Simulation summary

amorphous InGaZnO₄ with a low mass density of 4.75 g cm⁻³, In atom (neighbours O at 2.05, 2.05, 2.11, 2.17 and 2.38 Å; nearest metal In at 3.16 Å; 3.01 Å from the defect) at an O vacancy (charge +1; the missing O was bonded to 3 In; nearest metals In at 2.2 Å, In at 2.3 Å, In at 3.0 Å, Zn at 3.2 Å and In at 3.7 Å) by HSE06 on r2SCAN geometries (remark: a learned potential made the glass; this form is never the stable one in HSE06) => integrated s spin density within the atom's PAW sphere 0.009 electrons, p component of the local spin magnetization in the PAW sphere 0.000 electrons, d component of the site-projected spin magnetisation (PAW sphere) 0.000 electrons